AMSET without the carriers' screening of phonons (r2SCAN's bands fitted to HSE06's, with spin-orbit coupling) run on Ga3InN4 (space group Cm) finished: Fröhlich scattering fraction for holes in the impurity-free crystal at 600 K = 91 %, AMSET peak σS² along the most favorable axis divided by σS² along the least favorable axis at equal p-type doping and 600 K = 1.4, maximum p-type power factor along the best axis at 600 K from AMSET = 12.9 μW/(cm K²), electrical conductivity σ computed with AMSET for 10¹⁹ cm⁻³ hole doping at 600 K = 13 S/cm, hole mobility at p = 10¹⁹ cm⁻³ and 600 K (AMSET) = 8 cm² V⁻¹ s⁻¹
AMSET without the carriers' screening of phonons (r2SCAN's bands fitted to HSE06's, with spin-orbit coupling) run on CuLuO3 (space group Pnma) finished: Fröhlich scattering fraction for holes in the impurity-free crystal at 600 K = 89 %, AMSET peak σS² along the most favorable axis divided by σS² along the least favorable axis at equal p-type doping and 600 K = 2.6, maximum p-type power factor along the best axis at 600 K from AMSET = 5.9 μW/(cm K²), electrical conductivity σ computed with AMSET for 10¹⁹ cm⁻³ hole doping at 600 K = 1 S/cm, hole mobility at p = 10¹⁹ cm⁻³ and 600 K (AMSET) = 1 cm² V⁻¹ s⁻¹
AMSET without the carriers' screening of phonons (r2SCAN's bands fitted to HSE06's, with spin-orbit coupling) run on Ge4STe3 (space group R-3m), temperature: 600, bands: hse06, carriers: holes, doping: 19 finished: Fröhlich scattering fraction for holes in the impurity-free crystal at 600 K = 85 %, hole POP scattering rate at 600 K (undoped crystal) = 44.0 per ps, electrical conductivity σ computed with AMSET for 10¹⁹ cm⁻³ hole doping at 600 K = 114 S/cm, AMSET-predicted Seebeck coefficient α at nh = 10¹⁹ cm⁻³ and T = 600 K = 358 μV/K
AMSET without the carriers' screening of phonons (r2SCAN's bands fitted to HSE06's, with spin-orbit coupling) run on cubic hafnium(IV) nitride (space group I-43d) finished: Fröhlich scattering fraction for holes in the impurity-free crystal at 600 K = 97 %, AMSET peak σS² along the most favorable axis divided by σS² along the least favorable axis at equal p-type doping and 600 K = 1.0, maximum p-type power factor along the best axis at 600 K from AMSET = 12.7 μW/(cm K²), electrical conductivity σ computed with AMSET for 10¹⁹ cm⁻³ hole doping at 600 K = 49 S/cm, hole mobility at p = 10¹⁹ cm⁻³ and 600 K (AMSET) = 31 cm² V⁻¹ s⁻¹
AMSET without the carriers' screening of phonons (r2SCAN's bands fitted to HSE06's, with spin-orbit coupling) run on digallium pentatelluride (space group I4/m), temperature: 600, bands: hse06, carriers: holes, doping: 19 finished: Fröhlich scattering fraction for holes in the impurity-free crystal at 600 K = 87 %, hole POP scattering rate at 600 K (undoped crystal) = 124.9 per ps, electrical conductivity σ computed with AMSET for 10¹⁹ cm⁻³ hole doping at 600 K = 34 S/cm, AMSET-predicted Seebeck coefficient α at nh = 10¹⁹ cm⁻³ and T = 600 K = 482 μV/K
AMSET without the carriers' screening of phonons (r2SCAN's bands fitted to HSE06's, with spin-orbit coupling) run on Ge8SSe7 (space group P-1) finished: Fröhlich scattering fraction for holes in the impurity-free crystal at 600 K = 89 %, AMSET peak σS² along the most favorable axis divided by σS² along the least favorable axis at equal p-type doping and 600 K = 2.0, maximum p-type power factor along the best axis at 600 K from AMSET = 20.2 μW/(cm K²), electrical conductivity σ computed with AMSET for 10¹⁹ cm⁻³ hole doping at 600 K = 22 S/cm, hole mobility at p = 10¹⁹ cm⁻³ and 600 K (AMSET) = 14 cm² V⁻¹ s⁻¹
AMSET without the carriers' screening of phonons (r2SCAN's bands fitted to HSE06's, with spin-orbit coupling) run on AsIn3Se3 (space group Cm) finished: Fröhlich scattering fraction for holes in the impurity-free crystal at 600 K = 93 %, AMSET peak σS² along the most favorable axis divided by σS² along the least favorable axis at equal p-type doping and 600 K = 29.9, maximum p-type power factor along the best axis at 600 K from AMSET = 17.2 μW/(cm K²), electrical conductivity σ computed with AMSET for 10¹⁹ cm⁻³ hole doping at 600 K = 9 S/cm, hole mobility at p = 10¹⁹ cm⁻³ and 600 K (AMSET) = 6 cm² V⁻¹ s⁻¹
AMSET without the carriers' screening of phonons (r2SCAN's bands fitted to HSE06's, with spin-orbit coupling) run on AuBa2P (space group I41/amd) finished: Fröhlich scattering fraction for holes in the impurity-free crystal at 600 K = 96 %, AMSET peak σS² along the most favorable axis divided by σS² along the least favorable axis at equal p-type doping and 600 K = 15.4, maximum p-type power factor along the best axis at 600 K from AMSET = 15.1 μW/(cm K²), electrical conductivity σ computed with AMSET for 10¹⁹ cm⁻³ hole doping at 600 K = 12 S/cm, hole mobility at p = 10¹⁹ cm⁻³ and 600 K (AMSET) = 7 cm² V⁻¹ s⁻¹